formula  symmetry  case  method  remark  shortest distance from Mn to the nearest Mn [Å]  shortest distance from Mn to the nearest Cu [Å]  shortest distance from Cu to the nearest Cu [Å]
Cu  Fm-3m  randomly placed Mn atoms on Cu sites, 2.9 per 100 lattice sites, begun with parallel moments  PBEsol  from only two cells  2.58  2.49  2.49